Compound, Case, Functional, Remark, Result
anatase cell of 16 TiO2 units with yttrium replacing 1 of the titanium atoms and 1 Li in the interstices, "lowest arrangement found, stress-free, space group P1", r²SCAN+rVV10, not checked against measurements, share of O in the valence band edge 0.96; share of Ti in the conduction band edge 0.96
perovskite BaTiO3 with 1 Mg for Ti and 2 Nb for Ti in 8 formula units, "lowest arrangement found, stress-free, space group Cm", r²SCAN+rVV10, not checked against measurements, share of O in the valence band edge 0.98; share of Ti in the conduction band edge 0.67; share of Nb in the conduction band edge 0.22; share of O in the conduction band edge 0.10
"Zn/Sb co-substituted rutile TiO2 (1 Zn and 2 Sb per 16 f.u., each replacing one Ti)", "lowest arrangement found, stress-free, space group P1", r²SCAN+rVV10, not checked against measurements; the rutile cell can't hold a distortion that may lower it; its symmetry isn't settled, share of O in the valence band edge 0.98; share of Ti in the conduction band edge 0.92; share of O in the conduction band edge 0.05
perovskite SrZrO3 with 1 Sc_Zr and 1 Ta_Zr substitutions in 8 formula units, "lowest arrangement found, stress-free, space group P-1", r²SCAN+rVV10, not checked against measurements, share of O in the valence band edge 0.94; share of Zr in the conduction band edge 0.47; share of Ta in the conduction band edge 0.40; share of O in the conduction band edge 0.08
perovskite BaZrO3 with 1 Mg for Zr and 2 Ta for Zr in 8 formula units, "lowest arrangement found, stress-free, space group P4/mmm", r²SCAN+rVV10, not checked against measurements; its symmetry isn't settled, share of O in the valence band edge 0.98; share of Zr in the conduction band edge 0.52; share of Ta in the conduction band edge 0.39; share of O in the conduction band edge 0.06
rutile TiO2 with 1 Er for Ti and 1 Ta for Ti in 16 formula units, "lowest arrangement found, stress-free, space group Cm", r²SCAN+rVV10, not checked against measurements; the rutile cell can't hold a distortion that may lower it; 4f levels left out, share of O in the valence band edge 0.97; share of Ti in the conduction band edge 0.88; share of O in the conduction band edge 0.06; share of Ta in the conduction band edge 0.06
anatase TiO2 with 2 Er for Ti and 1 O vacancy in 8 formula units, "lowest arrangement found, stress-free, space group P1", PBEsol, not checked against measurements; the anatase cell is probably only metastable; 4f levels left out, share of O in the valence band edge 0.91; share of Ti in the valence band edge 0.06; share of Ti in the conduction band edge 0.94; share of O in the conduction band edge 0.05
Cd-substituted rocksalt MgO (4 Cd_Mg per 16-f.u. cell), "one quasi-random cell, stress-free, space group P1", r²SCAN+rVV10, not checked against measurements, share of O in the valence band edge 0.73; share of Cd in the valence band edge 0.26; share of O in the conduction band edge 0.47; share of Cd in the conduction band edge 0.36; share of Mg in the conduction band edge 0.18
"CaTiO3 in the perovskite structure with 6 Sr and 6 Hf substituting for Ca and Ti, respectively, per 8 f.u.", "one quasi-random cell, stress-free, space group P1", r²SCAN+rVV10, not checked against measurements, share of O in the valence band edge 0.94; share of Ti in the conduction band edge 0.76; share of Hf in the conduction band edge 0.11; share of O in the conduction band edge 0.10
"Sr5Ti4O13:Ca (Ruddlesden-Popper structure, 4 Ca in place of Sr per 2 f.u.)", "lowest arrangement found, stress-free, space group C2221", r²SCAN+rVV10, not checked against measurements, share of O in the valence band edge 0.98; share of Ti in the conduction band edge 0.94